ZrTa2MoSi2 (zirconium tantalum molybdenum silicide) (No. 8) / DFT (PBEsol) / wavenumber of the lowest-lying optical phonon at the Brillouin zone centre (negative if imaginary) 107.8 cm⁻¹ / total EPC strength λ 0.353 / electron MFP at room temperature 4.218 nm
Al4PAs3 (R3m), -1% biaxial strain in the (0001) plane / GFN1-xTB (tight binding) / cell volume per atom 21.3 Å³/atom
intermetallic TiAg3 (No. 194) / DFT (r2SCAN) / DOS within ~0.4 eV of EF 0.810 states/eV per atom / spin polarisation of the electronic states near the Fermi level 37.33 % / maximum local spin moment 1.248 μ_B
Na2MgHgF6 (sodium magnesium mercury fluoride) (No. 146), uniaxial ε_[1-100] = +1%, ε⊥ = 0 / GW (G₀W₀@PBE) / theoretical minimum vertical band gap 6.073 eV